Calculated properties

Task: estimate the DFT (PBEsol) result for NbTi2MoN4 in #123 (on the lattice of HfTi2MoN4).
Answer: calculated E_gap 0.00 eV

Q: What does PBE0@PBE give for BaSrHf2O6 in P4/mmm (P4/mmm order with 67% unlike pairs)?
A: The calculated E_gap is 6.02 eV.